r2SCAN meta-GGA gives the chalcopyrite copper gallium sulfide(110) surface (space group I$\bar{4}$2d) (5.6 Å film) an average nearest-neighbor distance of 2.228 Å and a film thickness measured between the outermost atomic centers of 4.326 Å. DFT (PBEsol) gives the hcp cadmium(10$\bar{1}$0) surface (10.2 Å film) an average nearest-neighbor distance of 2.926 Å, a film thickness measured between the outermost atomic centers of 8.008 Å and a minimum interatomic distance of 2.926 Å. DFT (PBEsol) gives the VAu$_4$(110) surface (space group I4/m) (4.5 Å film) an average nearest-neighbor distance of 2.701 Å, a film thickness measured between the outermost atomic centers of 3.329 Å and a minimum interatomic distance of 2.691 Å. DFT (PBE) gives the L12 Fe$_3$Pd(111) surface (4.3 Å film) an average nearest-neighbor distance of 2.582 Å, a film thickness measured between the outermost atomic centers of 2.204 Å and a minimum interatomic distance of 2.561 Å.